- A15 V3Si (Pm-3n), +1.5% uniaxial strain along [111]: LDA (VWN) DOS within ~0.2 eV of E$_{F}$ 1.525 states/eV per atom
- Al$_{2}$Hf$_{6}$Pt (#189), +0.8% uniaxial strain along [1-100]: DFT-PBEsol DOS within ~0.2 eV of E$_{F}$ 0.866 states/eV per atom, E$_{strained}$ − E$_{unstrained}$ 0.589 meV per atom, axial stress under uniaxial loading (tensile positive) 1.276 GPa
- ordered InP$_{0.25}$Sb$_{0.75}$ (#160), -0.75% uniaxial strain along [0001]: DFT-HSE06 DOS within ~0.2 eV of E$_{F}$ 0.026 states/eV per atom
- yttrium monoxide (YO) (#225): DFT-HSE06 DOS within ~0.2 eV of E$_{F}$ 0.338 states/eV per atom, Fermi-surface average of v$_{F}$ 10.19 10⁵ m/s
- MoNb$_{2}$Se$_{4}$Te$_{2}$ (#187): TASK DOS within ~0.2 eV of E$_{F}$ 0.721 states/eV per atom
- Au$_{6}$GdSi$_{2}$ (#123): DFT-PBEsol (remark: doubtful) DOS within ~0.2 eV of E$_{F}$ 0.364 states/eV per atom
- A15 Nb3Ge (Pm-3n), -1.5% biaxial strain in the (111) plane: DFT-PBEsol (remark: doubtful: the cells may differ in a second way, such as a distortion that only some of them made, so their differences needn't come from the stated change) DOS within ~0.2 eV of E$_{F}$ 1.262 states/eV per atom, E$_{strained}$ − E$_{unstrained}$ 4.761 meV per atom, ⟨σ$_{∥}$⟩ (tension positive) -3.920 GPa
- Cl$_{6}$Cu$_{2}$Mo (#148), +1.5% biaxial strain in the (0001) plane: r2SCAN+D3(BJ) DOS within ~0.2 eV of E$_{F}$ 0.515 states/eV per atom, spin polarization near the Fermi level 99.95 %, max. atomic spin moment m$_{s}$ 2.044 μB, E$_{strained}$ − E$_{unstrained}$ 1.570 meV per atom, ⟨σ$_{∥}$⟩ (tension positive) 0.932 GPa
- AgBi$_{2}$PbTe$_{4}$ (#10), at 2 GPa: DFT (LDA) DOS within ~0.2 eV of E$_{F}$ 0.429 states/eV per atom
- GaSiTi$_{6}$ (#187): MS2 DOS within ~0.2 eV of E$_{F}$ 0.671 states/eV per atom
- LaNiO$_{3}$ (#167), -1.2% uniaxial strain along [1-100]: DFT-PBEsol (remark: doubtful: the average over energy may be far from the value at the Fermi level itself, and can even change the other way) DOS within ~0.2 eV of E$_{F}$ 0.363 states/eV per atom
- AsBGaN (#25): DFT-PBEsol DOS within ~0.2 eV of E$_{F}$ 0.346 states/eV per atom, Fermi-surface average of v$_{F}$ 5.927 10⁵ m/s
- Ag$_{2}$MgSn (#123): LAK DOS within ~0.2 eV of E$_{F}$ 0.313 states/eV per atom
- CIn$_{2}$Ir$_{2}$Ni$_{4}$ (#123): rSCAN DOS within ~0.2 eV of E$_{F}$ 0.382 states/eV per atom
- Cd$_{4}$SSb$_{2}$ (#139): AM05 DOS within ~0.2 eV of E$_{F}$ 0.409 states/eV per atom
- W2RuCo (P4/mmm): r2SCAN-L DOS within ~0.2 eV of E$_{F}$ 0.826 states/eV per atom, Fermi-surface average of v$_{F}$ 4.902 10⁵ m/s